Q: What does r2SCAN+rVV10 give for ZnNiF6 in R-3?
A: The ΔH_f is -2.09 eV/atom.